r²SCAN gives Rb2NbO2F3 [Pnma] an average Bader volume of Rb of 25.1 Å^3, an average Bader volume of Nb of 9.1 Å^3, an average Bader volume of O of 16.5 Å^3 and an average Bader volume of F of 15.6 Å^3.